Calculated properties

Formula & Case & Method & Remark & Result \\
\hline
pristine α-Al2O3(0001) & Cl atom (bonded to Ta, and to Al of the surface; one of 3 alike) of intact adsorbed TaCl5, coverage 0.73 per nm² & r2SCAN ΔSCF on r2SCAN+rVV10 geometries & not checked against measurements & Cl 2p3/2 core-level shift relative to Cl bonded to Ta in gas-phase TaCl5 (heavy-atom neighbor at 2.32 Å) -0.79 eV; initial-state part of the Cl 2p3/2 shift (relative to Cl bonded to Ta in gaseous TaCl5, 2.32 Å from its heavy neighbour) -0.09 eV; final-state (screening) part of the Cl 2p3/2 shift (relative to Cl bonded to Ta in gaseous TaCl5, 2.32 Å from its heavy neighbour) -0.70 eV \\
pristine NiSi(010) in the Pnma setting with b as the smallest lattice parameter & Cl atom (in Cl4Si2; bonded to Si, and to Si of the surface) of reacted Si2Cl6 (split into Cl4Si2 (on Ni and Si) and 2 × Cl (on Si)), coverage 0.89 per nm² & r2SCAN ΔSCF on r2SCAN+rVV10 geometries & not checked against measurements; the thin slab distorts; the surface is metastable, as it has a lower form; other products may be lower & Cl 2p3/2 binding energy plus the adsorbate-free surface's work function minus the 2p3/2 binding energy of Cl bonded to Si in gaseous Si2Cl6 -2.22 eV; Cl 2p3/2 XPS shift due to initial-state effects, relative to Si-bound Cl in Si2Cl6 vapor, after adding the work function of the surface without adsorbate 0.53 eV; final-state contribution to the Cl 2p3/2 core-level shift relative to Cl bonded to Si in gas-phase Si2Cl6, with the work function of the adsorbate-free surface added -2.75 eV \\
GaAs (110) face with all top gallium sites singly occupied by OH and all top arsenic sites singly occupied by hydrogen & Cl atom (in Cl3Hf; bonded to Hf; Cl-Hf 2.43 Å; one of 2 alike) of the adsorbed product of the step O-H* + HfCl4 → O-HfCl3* + HCl, coverage 0.74 per nm² & HSE06 ΔSCF on r2SCAN+rVV10 geometries & not checked against measurements; the surface is metastable, as it has a lower form; the product may have lower forms & ΔBE(Cl 2p3/2) vs. Cl bonded to Hf in HfCl4(g) -2.86 eV \\
NH2/NH-terminated β-Si3N4(0001) with 6.0 NH2 nm⁻² and 6.0 NH nm⁻² & Cl atom (in C3H7Cl2Si; bonded to Si; one of 2 alike) of the adsorbed product of the step N-H* + Si(nPr)Cl3 → N-Si(nPr)Cl2* + HCl, coverage 0.67 per nm² & PBEsol ΔSCF on r2SCAN+rVV10 geometries & not checked against measurements; the product may have lower forms & core-level Cl 2p3/2 binding-energy shift (relative to Cl bonded to Si in gaseous Si(nPr)Cl3) -2.19 eV \\
pristine (-111) facet of m-HfO2 & Cl atom (bonded to 2 Hf of the surface) of reacted Cl2 (split into Cl (on O) and Cl (on Hf)), coverage 0.76 per nm² & HSE06 ΔSCF on r2SCAN+rVV10 geometries & not checked against measurements; other products may be lower & chemical shift ΔEb of the chlorine 2p3/2 binding energy relative to chlorine bonded to chlorine in Cl2 vapour -4.45 eV \\
bare Si0.5Ge0.5(100), with buckled dimers (p(2×2)) & Cl atom (in Cl2HSi; bonded to Si; one of 2 alike) of reacted SiHCl3 (split into Cl2HSi (on Ge) and Cl (on Si)), coverage 0.82 per nm² & PBEsol ΔSCF on r2SCAN+rVV10 geometries & not checked against measurements; one random arrangement of the alloy; other products may be lower & ΔBE(Cl 2p3/2) vs. Cl bonded to Si in SiHCl3(g) -1.98 eV \\
amorphous InGaZnO4 bearing 6.9 OH groups per square nanometer & Cl atom (in Cl5Si2; bonded to Si; one of 5 alike) of reacted Si2Cl6 (split into Cl5Si2 (on O) and Cl (on Ga)), coverage 0.86 per nm² & HSE06 ΔSCF on r2SCAN+rVV10 geometries & not checked against measurements; one small patch, and a learned potential made the glass; the surface is metastable, as it has a lower form; other products may be lower & ΔBE(Cl 2p3/2) vs. Cl bonded to Si in Si2Cl6(g) -1.39 eV \\
Ge(100)-(2×1), with one OH and one H on each dimer, and every OH on the same side of the row & Cl atom (no bond to the surface; accepting 2 H bonds from O) of reacted SiMe3Cl (split into C3H9Si (on O) and Cl (with no bond to the surface)), coverage 0.78 per nm² & r2SCAN ΔSCF on r2SCAN+rVV10 geometries & not checked against measurements; other products may be lower & Cl 2p3/2 core-electron binding energy (CEBE) shift referenced to Cl attached to Si in an isolated Si(CH3)3Cl molecule -3.03 eV; initial-state part of the Cl 2p3/2 shift (relative to Cl bonded to Si in gaseous SiMe3Cl) -0.97 eV; final-state (screening) part of the Cl 2p3/2 shift (relative to Cl bonded to Si in gaseous SiMe3Cl) -2.06 eV \\
non-crystalline SiO2 carrying 4.1 fluorine atoms per nm² of surface & Cl atom (bonded to Si of the surface) of reacted MoOCl4 (split into Cl3MoO (on O) and Cl (on Si)), coverage 0.69 per nm² & r2SCAN ΔSCF on r2SCAN+rVV10 geometries & not checked against measurements; one small patch, and a learned potential made the glass; the surface is metastable, as it has a lower form; other products may be lower & ΔBE(Cl 2p3/2) vs. Cl bonded to Mo in MoOCl4(g) 0.26 eV; Cl 2p3/2 CLS in the initial-state approximation, relative to Cl bonded to Mo in isolated MoOCl4 molecules 0.29 eV; final-state effect on the Cl 2p3/2 core-electron binding energy shift from Cl bonded to Mo in gaseous MoOCl4 -0.03 eV \\
Ru(0001), with a quarter layer of O in hcp hollows (2×2) & Cl atom (in Cl3Ti; bonded to Ti) of the adsorbed product of the step TiCl4 → TiCl3* + Cl*, coverage 0.99 per nm² & PBEsol ΔSCF on r2SCAN+rVV10 geometries & not checked against measurements; the product may have lower forms & Cl 2p3/2 binding energy plus the adsorbate-free surface's work function minus the 2p3/2 binding energy of Cl bonded to Ti in gaseous TiCl4 -2.60 eV \\
bare NiAl(110) & Cl atom (in Cl3Si; bonded to Si; one of 2 alike) of reacted SiCl4 (split into Cl3Si (on Al and Ni) and Cl (on Al and Ni)), coverage 1.08 per nm² & r2SCAN ΔSCF on r2SCAN+rVV10 geometries & not checked against measurements; other products may be lower & Cl 2p3/2 binding energy plus the adsorbate-free surface's work function minus the 2p3/2 binding energy of Cl bonded to Si in gaseous SiCl4 -2.77 eV; Cl 2p3/2 XPS shift due to initial-state effects, relative to Si-bound Cl in SiCl4 vapor, after adding the work function of the surface without adsorbate -0.53 eV; final-state contribution to the Cl 2p3/2 core-level shift relative to Cl bonded to Si in gas-phase SiCl4, with the work function of the adsorbate-free surface added -2.24 eV \\
bare Mo(110) & Cl atom (in BCl2; bonded to B, and to Mo of the surface) of the adsorbed product of the step BCl3 → BCl2* + Cl*, coverage 0.89 per nm² & r2SCAN ΔSCF on r2SCAN+rVV10 geometries & not checked against measurements; the product may have lower forms & Cl 2p3/2 binding energy plus the adsorbate-free surface's work function minus the 2p3/2 binding energy of Cl bonded to B in gaseous BCl3 -2.99 eV; Cl 2p3/2 XPS shift due to initial-state effects, relative to B-bound Cl in BCl3 vapor, after adding the work function of the surface without adsorbate 0.12 eV; final-state contribution to the Cl 2p3/2 core-level shift relative to Cl bonded to B in gas-phase BCl3, with the work function of the adsorbate-free surface added -3.11 eV \\